First-principles data

Formula, System, Functional, Remark, Result
In at an Ru site in a-Ru50Ti50, mean over sites, r²SCAN, not checked against measurements; a learned potential made the glass; some hops end in hardly any well; sites were chosen for an easy hop of the host's atom, E_m into a neighbouring V_Ru 0.34 eV
monolayer Ga2S2Se in the α-In2Se3 structure with atomic sequence S–Ga–Se–Ga–S from bottom to top, "in a form with both metals fourfold, on the polar form's lattice", GGA-PBEsol, not checked against measurements, relative energy (polar phase set to zero) 91.00 meV per 5-atom cell
bond cleavage in isolated MoCl5(NiPr2)⁻ giving MoCl5⁻ + NiPr2, -, ωB97M-V//ωB97X-D3(BJ), not checked against measurements; far from the other functionals, fragmentation energy at 0 K 1.02 eV
gaseous SbCl2(OiPr), name: dichloro(isopropoxo)antimony, G0W0@ωB97X-D3(BJ)//ωB97X-D3(BJ), not checked against measurements, "binding energy of occupied level 8, counted from the highest, with levels of like energy grouped 12.9 eV; binding energy of occupied level 9, counted from the highest, with levels of like energy grouped 13.7 eV; binding energy of occupied level 10, counted from the highest, with levels of like energy grouped 13.8 eV; binding energy of occupied level 11, counted from the highest, with levels of like energy grouped 13.8 eV; binding energy of occupied level 12, counted from the highest, with levels of like energy grouped 15.1 eV; binding energy of occupied level 13, counted from the highest, with levels of like energy grouped 15.5 eV"